{"compound": "Ag1 Ga2 P1 Se2", "space_group": "I-4m2", "method": "PET-OMat-S (machine-learned potential)", "compression modulus [GPa]": 56}
{"compound": "MnHgBr2", "space_group": "C2/m", "system": "on the lattice of MnHgCl2", "method": "GGA-PBEsol", "mean nearest-neighbour distance [Å]": 2.846, "average Br-site bond length (3 nearest neighbors) [Å]": 2.609}